Calculated properties

free-standing (101) slab of tetragonal (P42/nmc) Hf₀.₅Zr₀.₅O₂ with 2 cation layers, indexed on a 3.6 × 3.6 × 5.2 Å cell, Hf and Zr in alternate planes, with 4 H2O taken up on each face per 45 Å² cell | HSE06 on r²SCAN+rVV10 geometries (remark: not checked against measurements; sensitive to the arrangement of H; the k-mesh can miss a band edge) | χ (bulk CBM, two-surface average) 0.73 eV
otherwise clean GaAs(001)-β2(2×4), reaction AsH3(g) + CH3* → AsH2* + CH4(g) (exchange with a surface group; the molecule's H atom bonds to the surface group's C atom, and the rest of the molecule stays on the surface) at a surface Ga atom at the trench's edge, a neighbouring As bears H, 2.55 nm² cell | transition-state theory on ωB97M-V//r²SCAN+rVV10 (remark: not checked against measurements) | decadic logarithm of the rate per available site in 1/s, from the gas phase over the barrier, at 1 Torr and 400 °C -5.5 | decadic logarithm of the rate per available site in 1/s, from the gas phase over the barrier, at 1 Torr and 550 °C -4.1 | decadic logarithm of the rate per available site in 1/s, from the gas phase over the barrier, at 1 Torr and 700 °C -3.1 | log10 of the surface reaction rate constant in s⁻¹, starting from the adsorbed state, at 400 °C 0.0 | log10 of the surface reaction rate constant in s⁻¹, starting from the adsorbed state, at 550 °C 2.1 | log10 of the surface reaction rate constant in s⁻¹, starting from the adsorbed state, at 700 °C 3.7
substrate-free brookite-type TiO₂ film ((210) orientation, 3 cation layers), indexed on a 9.2 × 5.4 × 5.1 Å cell, bare | r²SCAN+rVV10 (remark: this method missed its lab check) | surface relaxation of the metal-layer spacing d_1,2 compared with the bulk crystal (first layer outermost, mean of both surfaces) -0.4 %
the gas-phase dissociation Ru(allyl)Br(CO)2 → RuBr(CO)2 + allyl | B2GP-PLYP-D3(BJ)//ωB97X-D3(BJ) (remark: not checked against measurements) | bond cleavage energy at 0 K 2.55 eV
4H-SiC, Hᵢ–N_C center, 4H polytype, charge +1, spin 1/2, on the quasi-cubic site of C, about Cs symmetry, nucleus: Si with 4 C at 1.88 to 1.90 Å, 3.94 Å from the atom with the most spin, mean of 2 alike | r²SCAN on HSE06 geometries (remark: this charge is never the stable one; the isotropic part lacks core polarization) | isotropic part of the ²⁹Si hyperfine tensor -30.9 MHz | silicon-29 dipolar hyperfine coupling constant (A∥ − A_iso)/2 -4.41 MHz
the aqueous half-reaction [WO2(OH)(H2O)3]⁺ + e⁻ ⇌ [WO(OH)3(H2O)2] | PBE0-D3(BJ)/SMD//B3LYP-D4 with no outer waters and a literature proton hydration energy (remark: the same calculation in ωB97M-V/SMD missed its lab check; the method's mean absolute error on like measurements is 0.38 V) | standard reduction potential vs. SHE -0.31 V
bare Mo(110), reaction MoOF4 → MoOF3* + F* at a full inhibitor layer of acetylacetone (enol) (bound by Hacac → C5H7O2* + ½ H2; 3.3 per nm²), less one molecule per cell,, 1.54 nm² cell, gas at 10 Pa | transition-state theory on optB88-vdW//r²SCAN+rVV10 (remark: not checked against measurements; an upper limit; its electronic state is in doubt; with estimated vibrations) | decadic logarithm of the reaction probability per incident molecule at 400 °C 0.0
O-site N dopant in amorphous InGaZnO (In/Ga/Zn = 5/1/6), at an O site originally bonded to Zn at 2.02 Å, In at 2.14 Å, Zn at 2.24 Å, In at 2.36 Å | DD-PBE0 (remark: a learned potential made the glass; not checked against measurements, and a related check on crystals missed; one site in one model) | (+/−) thermodynamic transition level below the conduction band edge 0.57 eV | (+/−) thermodynamic transition level above the valence band edge 2.39 eV
dication [Au(OH)(H₂O)₃]²⁺ in water, square planar, singlet | B3LYP-D4/C-PCM with no outer waters | harmonic wavenumber of the highest-frequency mode 3731 cm^-1
the gas-phase reaction Ge(OEt)2 → Ge(OH)(OEt) + C2H4 | transition-state theory on ωB97M-V//PBE0-D3(BJ) (remark: not checked against measurements) | log10(k∞/s⁻¹) at 200 °C -16.1 | log10(k∞/s⁻¹) at 300 °C -10.9 | log10(k∞/s⁻¹) at 400 °C -7.2
Pt₃Ta (Pmmn), r2SCAN structure, axes a < c < b | DFT (PBEsol) | Sharvin conductance per unit area through the (001) plane 0.294 ×10¹⁵ S/m² | Sharvin conductance per unit area through the (100) plane 0.541 ×10¹⁵ S/m² | Sharvin conductance per unit area through the (010) plane 0.560 ×10¹⁵ S/m² | Sharvin conductance per unit area through the (110) plane 0.533 ×10¹⁵ S/m² | Sharvin conductance per unit area through the (101) plane 0.471 ×10¹⁵ S/m² | Sharvin conductance per unit area through the (011) plane 0.448 ×10¹⁵ S/m²
AlIr (Pm-3m), interstitial O diffusion | DFT (r2SCAN) (remark: not checked against measurements; the real crystal is probably full of vacancies, unlike this ideal one) | 3D migration energy barrier Em without zero-point correction 0.23 eV | zero-point-corrected energy barrier to three-dimensional migration 0.20 eV
the second transition state in the aqueous cleavage of the Si-Si bond of Si(OH)3-SiH3 (a cluster model of silicon) by HF, 1 further explicit water, etchant at 1 mol/L, associative path; at this point: Si-Si breaks and H transfer | B3LYP-D4/C-PCM | Si(central)–Si(leaving) bond length 3.339 Å | magnitude of the imaginary wavenumber 111 cm^-1
silicon dangling bond with three oxygen neighbors close to the interface of nitrided SiO₂ with Si(001), 5.8 Å into the amorphous SiO2 from interface 1, total charge 0, reaction: Si• + H2 → Si-H + H | LC-ωPBE + transition-state theory with a kT/h prefactor (remark: one path at one site in one model; the same calculation in HSE06 missed its lab check) | log10(kf/s⁻¹) with zero-point energy correction at 125 °C 9.4 | log10(kf/s⁻¹) with zero-point energy correction at 400 °C 11.1 | log10 of the backward rate constant in s⁻¹, including ZPE correction, at 125 °C 9.7 | log10 of the backward rate constant in s⁻¹, including ZPE correction, at 400 °C 11.3
sapphire (Al₂O₃), N_O–C_Al center, charge +1, spin 1/2, about C1 symmetry, nucleus: O with 1 C at 1.31 Å and 2 Al at 2.02 to 2.21 Å, 2.3 Å from the atom with the most spin | hybrid DFT (HSE06) (remark: this charge is never the stable one) | atomic p spin population ρp (PAW sphere) 0.032 electrons
MgO (Fm-3m), Li_Mg center, in its lowest form at each charge | DD-r²SCAN (remark: not checked against measurements) | principal value of the isotropic elastic dipole tensor, P, for q = -1 and EF = E_VBM (positive = expansive) 0.3 eV